Q: What does LDA+SOC give for USbBi (#129) (ε$_{biax}$ = +3.6% in the (001) plane, all other strains zero)?
A: The total magnetic moment per atom is 0.00 μB/atom.

Task: estimate the mBEEF result for MnNi$_{5}$In$_{4}$ (#123).
Answer: total magnetic moment per atom 0.47 μB/atom

Q: What does r2SCAN+rVV10 give for VHf$_{2}$Pt$_{2}$S$_{10}$ (#164)?
A: The total magnetic moment per atom is 0.07 μB/atom.

Q: What does PBEsol+SOC give for BaSrCrNbO$_{6}$ (#216) (AFM, alternating (001) planes)?
A: The total magnetic moment per atom is 0.00 μB/atom.

Task: estimate the HSEsol result for Re$_{3}$VS$_{6}$Se$_{2}$ (#156).
Answer: total magnetic moment per atom 0.31 μB/atom

Task: estimate the DFT-HSE06 result for Mn2AlGaGe2 (Imma) (spins alternating (110) planes).
Answer: total magnetic moment per atom 0.00 μB/atom

Q: What does SCAN+rVV10 give for Heusler MnPd$_{2}$In (ε$_{biax}$ = +3% in the (001) plane, all other strains zero)?
A: The total magnetic moment per atom is 1.11 μB/atom.

Task: estimate the r2SCAN+SOC result for MnCrB$_{4}$ (#191).
Answer: total magnetic moment per atom 0.71 μB/atom

Q: What does DFT-r2SCAN give for CoPt6Pd5 (Cmmm)?
A: The total magnetic moment per atom is 0.47 μB/atom.

Task: estimate the rVV10 result for Hf$_{2}$TaVS$_{8}$ (#156).
Answer: total magnetic moment per atom 0.09 μB/atom

Q: What does PBEsol+SOC give for Cu$_{2}$FeAlO$_{4}$ (#164)?
A: The total magnetic moment per atom is 0.13 μB/atom.

Task: estimate the DFT-HSE06 result for PdFeCl4 (I-4) (spins up-down-up-down).
Answer: total magnetic moment per atom 0.00 μB/atom